DFT results

According to SOGGA, AgAsSe [Pnma] has a formation energy of 0.02 eV/atom.